First-principles data

With PET-MAD-S 1.6 (machine-learned potential), we obtain for As1 Ba4 Se3 in Pm-3m, cubic a cell volume per atom of 36.7 Å3/atom.
With BEEF-vdW, we obtain for Fe1 In5 Pd4 in P4/mmm, tetragonal a total magnetic moment per atom of 0.23 μB/atom.
With DFT (r2SCAN), we obtain for Zn2PN3 in Cmc21 (-1% biaxial strain in the (001) plane) a calculated min. direct gap of 3.946 eV.
Calculations on Ba1 Ca2 Sn1 in Cmcm, orthorhombic (biaxial ε_∥ = -0.8%, (001) plane) with DFT (r2SCAN) yield a first-shell Ca bond distance (max.) of 3.270 Å and an out-of-plane strain ε_⊥ for the (001) orientation of 1.021 %.